Calculated properties

- CH2 adsorbed on a Ru(0001) slab already carrying 3.1 Me-amd per nm², 1.59 nm² cell, Me-amd: N,N'-dimethylacetamidinate: RPBE//rev-vdW-DF2 (remark: the same calculation in rev-vdW-DF2 missed its lab check on clean surfaces) formation energy relative to CH4(g) and H2(g) 1.26 eV
- cubic Ni3Al (trinickel aluminide) in Pm-3m, #221, disorder due to antisite defects, long-range order parameter S = 0.90 (S = 1 fully ordered, S = 0 fully random), ferromagnetic starting moments: LDA on PBEsol geometries (remark: any ferromagnetism of this host is weak, and may not be real) average local moment magnitude 0.11 μB, max. abs. site magnetic moment 0.61 μB
- rearranged amorphous Si3N4 with F and NH, one impact of a neutral 50 eV Ar atom, angle of incidence 30° (normal = 0°), 0.63 Å from N 1.0 Å below the top and 1.27 Å from H 0.8 Å below the top, 0 K, frame of highest force on the projectile: r²SCAN (remark: not checked against measurements; one trajectory, not a mean; a learned potential made the glass) potential energy relative to the slab at rest and the projectile at infinity 13.98 eV
- the transition state of the gas-phase oxygen transfer Rh(MeCp) + N2O → RhO(MeCp) + N2, triplet path: ωB97X-D3(BJ) breaking N–O bond length 1.55 Å, MBO(N–O) for the breaking bond 0.74, forming Rh–O bond length 1.98 Å, Mayer bond order of the forming Rh-O bond 0.61
- product complex of the gas-phase protolysis Sc(Me-amd)Cp2 + HCOOH → Sc(HCOO)Cp2 + HMe-amd, singlet; HMe-amd: N,N'-dimethylacetamidine, Me-amd: N,N'-dimethylacetamidinate: ωB97M-V//ωB97X-D3(BJ) (remark: not checked against measurements) enthalpy change from the free reactants at 298 K -117.2 kJ/mol
- hexagonal NbN (niobium mononitride) in P-6m2, #187, cadmium diffusion by exchange with a vacancy, occupying the N lattice site, associated with a missing N atom: r²SCAN (remark: not checked against measurements; a structure wasn't relaxed in its final electronic state) E_b(solute–vacancy), with E_b > 0 for attraction 0.74 eV
- BN in F-43m, Na on B's site, charge +1, 3 unpaired electrons: HSE06 (partly with r2SCAN force constants) + T-matrix (remark: not checked against measurements; the defect's scattering is probably a little low; a charged defect's resonance can depend on the cell's size; leaves out scattering by the defect's spin or reorientation; from a small supercell, whose images affect the defect strongly) lowest-lying phonon scattering resonance frequency, phase-shift derived, sharp or broad 4.9 THz
- diffusion of the Ti self-interstitial along the coincidence interface of C54 TiSi2(001) with Si-terminated 3C-SiC(111), matched at 3:7 surface cells, rotated by 10.7°, SiC strained by 1.6% and 1%, with a the shortest axis and c the longest: GGA-PBEsol (remark: the same calculation in r2SCAN missed its lab check; an idealized interface; a path might leave an antisite behind) minimum migration barrier over directions, relative to the bulk value 1.39 eV, migration barrier in the easiest direction minus the bulk's, plus the segregation energy -0.74 eV
- initially adsorbate-free Mo(110) slab with Br added at an areal density of 10.7 nm⁻², recoil ejection of Br from the surface, PKA: outermost Br with 1 Br–Mo bond to the surface, direction: outward normal, cell: 0.84 nm², temperature: 0 K: r²SCAN (remark: this method missed its lab check on differences between elements' cohesive energies) neutral Br removal energy at frozen geometry 2.50 eV
- non-crystalline In-Ga oxide of metal composition In:Ga = 1:1, O atom (bonded to 2 In and 1 Ga; 2.83 Å from the defect) at an O vacancy holding two H (charge 0; as two H on metals; the missing O was bonded to 2 In and 2 Ga; nearest metals Ga at 2.2 Å, Ga at 2.2 Å, In at 2.3 Å, In at 2.8 Å and In at 3.4 Å): HSE06 on r2SCAN geometries (remark: such values missed their lab check; a learned potential made the glass) ¹⁷O quadrupolar coupling constant C_Q 5.84 MHz
- HfS2 (P-3m1) with 4.17% of the Hf sites occupied by Nb (6.2×10²⁰ cm⁻³), bulk layered crystal, periodic array of neutral dopants, at the undoped r2SCAN+rVV10 lattice, site symmetry 2/m, no spin-orbit coupling: r2SCAN on r2SCAN+rVV10 geometries (remark: not checked against measurements; another form is close in energy, and other methods may prefer it; one dopant per cell can't show mixed charge states) ratio of free-carrier concentration in the host bands to dopant concentration 0.00
- SiH4* dissociating to SiH3* + H* on Ni/Si-terminated NiSi(111) at 1.3 iPr-amd/nm², 1.54 nm² cell, iPr-amd: N,N'-diisopropylacetamidinate: harmonic transition-state theory on RPBE//rev-vdW-DF2 (remark: an adsorbed state may be short-lived; no saddle was found on the path; the reactant is unbound in this method, so this means little) log10 of the forward rate coefficient in s⁻¹ at 200 °C 1.8, log10 of the forward rate coefficient in s⁻¹ at 300 °C 3.4, log10 of the forward rate coefficient in s⁻¹ at 400 °C 4.6
- ZrO2 (amorphous), reaction Zr-O + CH3OH → Zr-OCH3 + H-O of one molecule with one Zr-O bond, breaking one 2.02 Å bond, chosen for its low saddle-point energy, between an attacked Zr with 6 O ligands and a leaving O linking 3 Zr at 130° and 132° to the bond: PBE0-D3(BJ) on r2SCAN+rVV10 geometries (remark: a learned potential made the glass) theoretical E_g (Γ point, unreacted cell without the molecule) 6.01 eV, theoretical E_g (supercell, Γ, pre-reaction complex) 5.99 eV
- Q³ α-cristobalite SiO2(101) surface (4.9 SiOH nm⁻²), band of the Si-O stretch of OH bonded to Si (mixed with the motion of the slab's own bonds; bend of OH bonded to Si; the higher in wavenumber of 2 such; 6 modes per cell) at the reacting site after the step Hf-O-H* + ZrCl4 → Hf-O-ZrCl3* + HCl (earlier: HfCl4 binds at O-H and loses Cl as HCl, then H2O replaces the grafted group's Cl with OH, releasing HCl (three times)), simulation cell of 1.6 nm²: r2SCAN+rVV10 (remark: not checked against measurements; the product may have lower forms) IR band intensity per simulation cell (electric field along the surface normal) 110 km/mol
- hydroxylated m-HfO2(-111) slab with 2.3 singly coordinated and 2.3 bridge-bonded OH groups per nm² of surface, C atom (in C16H41HfN4; bonded to 3 H and C; one of 8 alike) of reacted Hf(NEt2)4 (turned into C16H41HfN4 (with H from the slab, on O)), adsorbate coverage of 0.57 per nm²: HSE06 ΔSCF on r2SCAN+rVV10 geometries (remark: not checked against measurements; other products may be lower) core-level C 1s binding-energy shift (relative to C bonded to 3 H and C in gaseous Hf(NEt2)4) -0.63 eV
- Cl-terminated Si0.5Ge0.5(100)-(2×1) (one Cl per dimer atom), one impact of a neutral 15 eV Ar atom, incidence normal to the surface, impact site 0.1 Å from the uppermost Si atom, passing 0.64 Å from Cl sitting 1.9 Å above the top and 0.10 Å from Si sitting at the top, target at 0 K, depths relative to the host's topmost atom, positive down: r2SCAN molecular dynamics (remark: one trajectory, not a mean) E_kin of the projectile at 60 fs 1.70 eV, E_kin of the projectile at 98.3 fs 0.27 eV, E_kin of the projectile at 182.3 fs 0.25 eV, E_kin of the projectile at 266.3 fs 0.22 eV, E_kin of the projectile at 350.3 fs 0.23 eV, E_kin of the projectile at 434.3 fs 0.23 eV
- N2H4 adsorbed on OH/H2O-terminated GaN(0001), 3 OH and 1 H2O per 4 top Ga atoms, coverage 0.95 per nm², reacted: N2H5 (with H from the surface, unbound): r2SCAN+rVV10 (remark: not checked against measurements; the slab has an unscreened polarization field; the surface is metastable, as it has a lower form; other products may be lower) energy of reactive adsorption from the gas phase, negative for exothermic adsorption -1.09 eV
- surface reaction IrF6_ads → IrF5_ads + F_ads on Ir(111) with 21.3 × 10¹⁴ cm⁻² of preadsorbed B, A = 1.03 nm²: optB88-vdW//rev-vdW-DF2 (remark: the same calculation in rev-vdW-DF2 missed its lab check on clean surfaces' barriers; the surface itself rearranges; an adsorbed state may be short-lived; the search may have missed a lower arrangement of the layer) forward activation barrier from the adsorbed reactant 0.06 eV
- near-interface Si dangling bond (back bonds: 2 Si, 1 O) in HfSiO4 on Si(001), 0.6 Å into the Si from interface 2, the lower (001) face of Si against HfSiO4, total charge 0, reaction: Si-H + HF → Si-F + H2: HISS (remark: one path at one site in one model; an end point may not be fully relaxed; not checked against measurements) final-state energy relative to the isolated neutral passivated site and gas-phase HF -0.90 eV, E(separated products) − E(separated reactants) -1.11 eV
- GeS2 (amorphous), one Kr atom: transition-state theory on r2SCAN+rVV10 (remark: not checked against measurements; a learned potential made the glass; uncertain by an order of magnitude or more; a real film may be far more permeable; in some cells what the saddle joins is unconfirmed, or the barrier is only a lower bound for its path) base-10 logarithm of the dilute-gas permeability P in mol/(m s Pa) at 25 °C, median across 5 cells -25.6, base-10 logarithm of the dilute-gas permeability P in mol/(m s Pa) at 200 °C, median across 5 cells -21.4, base-10 logarithm of the dilute-gas permeability P in mol/(m s Pa) at 400 °C, median across 5 cells -19.2
- wurtzite BeO in P63mc, Cr migration by the interstitial mechanism, path: the lowest for long-range travel, charge 0: HSE (remark: the supercell may bias an open shell's anisotropy; not checked against measurements) strain derivative of the migration barrier for biaxial strain in the (001) plane (tensile positive) -259 meV/%, lowest (signed) strain coefficient of the migration energy among orientations, under uniaxial tension along [100] -165 meV/%, upper limit over orientations of the slope of hopping barrier versus tensile strain, uniaxial loading along [100] 38 meV/%
- non-crystalline In-Ga oxide of metal composition In:Ga = 2:1, Ga atom (bonded to 5 O; 3.35 Å from the defect) at interstitial H (charge -1; as H on metal; nearest metals In at 1.8 Å, In at 2.0 Å, Ga at 2.4 Å, Ga at 3.3 Å and Ga at 3.6 Å): HSE06 on r2SCAN geometries (remark: such values missed their lab check; a learned potential made the glass; usually not the lowest form at this charge) NQCC C_Q for Ga-71 18.0 MHz
- surface site with coordination number 5 on α-AlF3(01-12), ligand transfer F* + AlCl(CH3)2 → Cl* + AlF(CH3)2, which hands Cl to a top Al atom (originally bonded to 5 F; already with 1 Cl in place of as many F), cell area 1.92 nm²: ωB97M-V//r2SCAN+rVV10 (remark: r2SCAN+rVV10 missed its lab check on barriers; a lower path may exist; other bonds change too; the products lie above the transition state; the saddle covers only part of the step; the saddle may be that of another motion) E_a from the initial state of the path 0.05 eV, energy of the transition state relative to the isolated reactants -1.28 eV
- hydroxylated α-Al2O3(1-102) (4.1 terminal OH/nm², 4.1 bridging OH/nm²), C atom (bonded to 3 H and C) of intact adsorbed EtSH, adsorbate coverage of 0.82 per nm²: PBEsol ΔSCF on r2SCAN+rVV10 geometries (remark: not checked against measurements; at best metastable, as a reacted form is lower) C 1s core-level shift vs. C bonded to 3 H and C in gaseous EtSH -0.82 eV
- Si2Cl6* dissociation to SiCl2SiCl3* and Cl* on CH3CH(CH3)O-precovered (3.7 nm⁻²), Si-terminated C54-TiSi2(111), A = 1.36 nm²: RPBE//rev-vdW-DF2 (remark: the surface itself rearranges; the barrier may be too low, as DFT didn't follow the whole path) E_TS − E(gas-phase reactant) 1.44 eV
- diamond(111), with one H on each top C atom, after replacing 13.7 H per nm² by Cl, reaction H(surface) + HCl(g) → Cl(surface) + H2(g), cell area 0.88 nm²: HSE06//r2SCAN+rVV10 (remark: r2SCAN+rVV10 missed its lab check on metals; this coverage is unstable against its neighbours, or a lower structure was missed) avg. reaction energy, zero to current coverage 2.45 eV, interval-averaged reaction energy (coverage from 9.1/nm² to the current coverage) 4.15 eV
- MoSi2(110) surface step SiH2OH(a) → SiHOH(a) + H(a) (tetragonal phase, Mo/Si-terminated): harmonic transition-state theory on r2SCAN+rVV10//rev-vdW-DF2 (remark: the same calculation in rev-vdW-DF2 missed its lab check on barriers) log10 of the forward rate coefficient in s⁻¹ at 200 °C 4.5, log10 of the forward rate coefficient in s⁻¹ at 300 °C 6.1, log10 of the forward rate coefficient in s⁻¹ at 400 °C 7.2, log10 of the reverse rate constant in s⁻¹ at 300 °C, per site at unit coverages 3.6
- SrTiO3/SrHfO3 superlattice (perovskite structure, (110) orientation), period of 3 + 1 cation layers, stress-free P21 structure, a ≤ b in pseudocubic notation: PBEsol on r2SCAN+rVV10 geometries (remark: not checked against measurements) average BEC of Hf along a 6.72 e, average Hf Born charge Z* parallel to b 6.69 e, average Born effective charge of Hf along the c axis 5.76 e, average BEC of O along a -3.05 e, average O Born charge Z* parallel to b -3.09 e, average Born effective charge of O along the c axis -2.83 e
- non-crystalline In-Zn oxide of metal composition In:Zn = 5:1, In atom (bonded to 6 O; 3.67 Å from the defect) at an O vacancy holding one H (charge +1; as H on metal; the missing O was bonded to 2 In and 1 Zn; nearest metals Zn at 1.9 Å, In at 2.2 Å, In at 2.6 Å, Zn at 2.7 Å and In at 3.3 Å): HSE06 on r2SCAN geometries (remark: such values missed their lab check, which had only other elements; a learned potential made the glass; includes a lasting rearrangement of the glass) QCC C_Q for In-115 113 MHz
- atomic fluorine occupying a subsurface interstice of silicon/titanium-terminated Ti5Si3(0001), F coverage 4.2 atoms/nm² (2 per cell), most weakly bound atom at its most stable subsurface site within 2.15 Å of the surface, the rest staying adsorbed: rev-vdW-DF2 (remark: run without spin, though it may be magnetic) maximum host-atom displacement induced by all F atoms in the cell 0.13 Å, lattice distortion energy of the host per cell, induced by all F atoms together 0.31 eV
- cubic TiC (titanium monocarbide) in Fm-3m, #225, iron atom occupying a carbon lattice site, chemical potentials bounded by the elemental phases or spontaneous vacancy formation, competing compounds not considered: r²SCAN (remark: not checked against measurements) heat of solution of bulk iron at the Ti-rich limit 4.28 eV, heat of solution of bulk iron at the C-rich limit 5.08 eV
- non-crystalline Ga-Zn oxide of metal composition Ga:Zn = 2:1, O atom (bonded to 1 Ga and 3 Zn; to 1 Ga and 2 Zn without the defect; 2.77 Å from the defect) at an O vacancy with one H 4.1 Å away (charge -1; as H on metal; the missing O was bonded to 2 Ga and 1 Zn; the metals nearest to the vacant site are Zn at 1.3 Å, Ga at 1.4 Å, Ga at 2.5 Å, Ga at 3.3 Å and Ga at 3.7 Å): r²SCAN (remark: not checked against measurements; a learned potential made the glass; metals trap two of the electrons; includes a lasting rearrangement of the glass; without the cell's charged background, about 0.2 eV higher per unit of positive charge; with the core hole its sign may differ) initial-state O 1s binding energy relative to the average for oxygen in the defect-free film -0.02 eV, defect-induced initial-state shift in the O 1s binding energy of the same atom 0.05 eV